InGaAsSb (space group P3m1); GGA-PBEsol; volume: 29 Å³ per atom
BaSrTi2O6 (space group Fm-3m); PET-OMAD-S (machine-learned potential); volume: 12 Å³ per atom
ZrTiC2 (space group Pmmn); PET-OMAD-S (machine-learned potential) (remark: doubtful: it relaxed to a cell whose proportions differ from the given one's by over 8%); volume: 11 Å³ per atom
cubic Ni7Hf4Ge6 (space group Im-3m, no. 229); SevenNet-l3i5 (machine-learned potential); volume: 14 Å³ per atom